DFT results

Within DD-PBE0 on HSE06 geometries, C on N's site next to Li on Al's site in wurtzite AlN (P63mc) (charge -2, spin 1/2, about C3v symmetry) is found to have a net spin on all the Al atoms of 0.07 electrons, a net spin on all the C atoms of 0.69 electrons, a net spin on all the Li atoms of 0.08 electrons and a net spin on all the N atoms of 0.16 electrons.